Computed values

## orthorhombic Al1 B1 Mg1 O4 (space group Pnma, No. 62), (121) surface plane, a half-occupied layer of O termination above 3 O
r2SCAN results
γ_surf: 1.64 J/m^2

## tetragonal dizirconium silicide (space group I4/mcm, No. 140), (100) surface plane, Zr termination above Si
r2SCAN results
γ_surf: 2.55 J/m^2

## Rb3Sc2Cl9 (space group R-3c), (10-11) surface, ending in Cl (out of RbCl3) over RbCl2 (out of RbCl3), Sc, Cl, RbCl, Cl, Sc, RbCl3, RbCl3 and Sc
r2SCAN+rVV10 results
γ_surf: 0.24 J/m^2

## topaz-type Al2GeO4F2, (100) surface plane, a half-occupied layer of O2F4 termination above 2 Al
r2SCAN results
γ_surf: 1.80 J/m^2

## tetragonal Cu1 Ga1 S4 Zn2 (space group I-42m, No. 121), (001) surface plane, a half-occupied layer of Zn termination above 2 S
r2SCAN results
γ_surf: 0.77 J/m^2

## tetragonal Ba1 Ir1 Sn3 (space group I4mm, No. 107), (100) surface plane, Ba1 Ir1 Sn3 termination above Ba1 Ir1 Sn3
r2SCAN results
γ_surf: 0.76 J/m^2

## tetragonal Ga5 Rh1 U1 (space group P4/mmm, No. 123), (001) surface plane, a half-occupied layer of Rh termination above 2 Ga
r2SCAN results
γ_surf: 1.53 J/m^2

## orthorhombic Mo1 N2 Ti1 (space group Pmmn, No. 59), (001) surface plane, Mo termination above 2 N
r2SCAN results
γ_surf: 2.20 J/m^2

## orthorhombic C1 N2 Ti3 (space group Immm, No. 71), (001) surface plane, a half-occupied layer of TiC termination above TiN
r2SCAN results
γ_surf: 2.57 J/m^2

## koutekite (Cu5As2), (021) surface plane, 2 Cu termination above CuAs2
r2SCAN results
γ_surf: 0.71 J/m^2

## rock-salt RbF (space group Fm-3m), (100) surface, ending in RbF over RbF
r2SCAN results
γ_surf: 0.19 J/m^2

## monoclinic Sb1 Sc4 Te4 (space group C2/m, No. 12), (001) surface plane, Te termination above Sc, Te and Sc
r2SCAN+rVV10 results
γ_surf: 0.49 J/m^2

## Hg-1212 (Hg-1212), (103) surface plane, O termination above O and Ba
r2SCAN results
γ_surf: 0.86 J/m^2

## parakeldyshite (Na2ZrSi2O7), (011) surface plane, Na termination above O
r2SCAN results
γ_surf: 1.40 J/m^2

## ScRhTe (space group F-43m), (110) surface, ending in ScRhTe over ScRhTe
r2SCAN results
γ_surf: 1.08 J/m^2

## orthorhombic Al1 Pd1 Y1 (space group Pnma, No. 62), (001) surface plane, Y termination above Pd
r2SCAN results
γ_surf: 1.53 J/m^2

## tetragonal Ba1 Ge3 Mg4 (space group P4/mmm, No. 123), (001) surface plane, a half-occupied layer of Ba termination above Ge
r2SCAN results
γ_surf: 0.94 J/m^2

## hexagonal Al1 Nd1 Ni1 (space group P-62m, No. 189), (10-10) surface plane, Nd termination above Ni
r2SCAN results
γ_surf: 1.35 J/m^2

## monoclinic manganese(II) arsenate (space group P2_1/c, No. 14), (10-4) surface plane, a half-occupied layer of O termination above a half-occupied layer of O and O
r2SCAN+U results
γ_surf: 0.54 J/m^2

## RbLiO (space group Pnma), (101) surface, ending in 2 Rb over O
r2SCAN results
γ_surf: 0.40 J/m^2

## marcasite-type iron diselenide, (010) surface plane, Se termination above Fe
r2SCAN results
γ_surf: 1.13 J/m^2

## orthorhombic As2 Rb2 Si1 (space group Ibam, No. 72), (130) surface plane, Rb termination above As and As
r2SCAN+rVV10 results
γ_surf: 0.30 J/m^2

## double perovskite Ca2InNbO6, (10-1) surface plane, O termination above O, O and Ca
r2SCAN results
γ_surf: 1.28 J/m^2

## tetragonal Ga4 Ge1 Sb2 Te1 (space group I-42m, No. 121), (101) surface plane, a half-occupied layer of Te termination above Ga
r2SCAN+rVV10 results
γ_surf: 0.77 J/m^2

## orthorhombic Ag5 O4 Si1 (space group Pnnm, No. 58), (100) surface plane, 2 Ag termination above Ag2O
r2SCAN results
γ_surf: 0.80 J/m^2

## cubic Bi1 Cs3 O3 (space group P2_13, No. 198), (100) surface plane, O termination above Cs, BiO and Cs2O
r2SCAN+rVV10 results
γ_surf: 0.46 J/m^2

## danburite (CaSi2B2O8), (001) surface plane, CaB2O3 termination above 2 O
r2SCAN results
γ_surf: 0.94 J/m^2

## monoclinic C8H14N2O9Sr (space group C2/c, No. 15), (100) surface plane, a half-occupied layer of SrO termination above H
r2SCAN+rVV10 results
γ_surf: 0.62 J/m^2

## Fe2P-type Pt2Ge, (10-10) surface plane, Pt termination above Ge, Pt and Pt2Ge
r2SCAN results
γ_surf: 1.45 J/m^2

## Y2OS2 (space group P21/c), (10-2) surface, ending in S over Y
r2SCAN results
γ_surf: 0.80 J/m^2

## monoclinic Al1 C4 Li1 N8 Sr2 (space group C2/c, No. 15), (11-1) surface plane, LiAl termination above 3 N
r2SCAN results
γ_surf: 0.53 J/m^2

## trigonal potassium scandium molybdate (space group P-3m1, No. 164), (0001) surface plane, a half-occupied layer of KO2 termination above Mo
r2SCAN results
γ_surf: 0.24 J/m^2